DFT results

Within r²SCAN+U+rVV10, rhombohedral NiO₂ in R3̄m is found to have a Vzz at the Ni nucleus of -2.00 ×10²¹ V/m², a Ni-site field-gradient asymmetry parameter of 0.00, a magnitude of CQ(Ni) of 7.83 MHz, a Ni NQR frequency ν_NQR (highest line) of 3.92 MHz, a Vzz at the O nucleus of -3.99 ×10²¹ V/m² and an O-site field-gradient asymmetry parameter of 0.00. Ti3SiC in Pnma was studied in r2SCAN, where its Vzz at the Si nucleus equals 3.14 ×10²¹ V/m², its Si-site field-gradient asymmetry parameter equals 0.61, its Vzz at the C nucleus equals -0.48 ×10²¹ V/m² and its C-site field-gradient asymmetry parameter equals 0.80. Within r2SCAN, rhombohedral Zn₃Pd₄Zr in R3̄m is found to have a Vzz at the Zr nucleus of 0.15 ×10²¹ V/m², a Zr-site field-gradient asymmetry parameter of 0.00, a magnitude of CQ(Zr) of 0.630 MHz and a Zr NQR frequency ν_NQR (highest line) of 0.189 MHz. Within r²SCAN+U, monoclinic CuAg₅F₈ in Cm is found to have a Vzz at the Cu nucleus of -19.3 ×10²¹ V/m², a Cu-site field-gradient asymmetry parameter of 0.21, a magnitude of CQ(Cu) of 103 MHz and a Cu NQR frequency ν_NQR (highest line) of 51.8 MHz. orthorhombic ZnNa₂Si in Cmcm was studied in r2SCAN, where its Vzz at the Na nucleus equals -0.55 ×10²¹ V/m², its Na-site field-gradient asymmetry parameter equals 0.70, its magnitude of CQ(Na) equals 1.37 MHz, its Na NQR frequency ν_NQR (highest line) equals 0.740 MHz, its Vzz at the Zn nucleus equals -14.3 ×10²¹ V/m² and its Zn-site field-gradient asymmetry parameter equals 0.03. Within r2SCAN, hexagonal Al₃Pd₂Ce in P6/mmm is found to have a Vzz at the Pd nucleus of -2.74 ×10²¹ V/m², a Pd-site field-gradient asymmetry parameter of 0.09, a magnitude of CQ(Pd) of 43.7 MHz, a Pd NQR frequency ν_NQR (highest line) of 13.1 MHz, a Vzz at the Al nucleus of -1.72 ×10²¹ V/m² and an Al-site field-gradient asymmetry parameter of 0.16. hexagonal TaCaGe₃ in P6₃/mmc was studied in r2SCAN, where its Vzz at the Ca nucleus equals 0.45 ×10²¹ V/m², its Ca-site field-gradient asymmetry parameter equals 0.00, its magnitude of CQ(Ca) equals 0.440 MHz, its Ca NQR frequency ν_NQR (highest line) equals 0.094 MHz, its Vzz at the Ta nucleus equals -20.6 ×10²¹ V/m² and its Ta-site field-gradient asymmetry parameter equals 0.00. Within r2SCAN, FeB-type HfB in Pnma is found to have a Vzz at the Hf nucleus of 13.1 ×10²¹ V/m², a Hf-site field-gradient asymmetry parameter of 0.77, a magnitude of CQ(Hf) of 1068 MHz, a Hf NQR frequency ν_NQR (highest line) of 214 MHz, a Vzz at the B nucleus of -0.40 ×10²¹ V/m² and a B-site field-gradient asymmetry parameter of 0.07.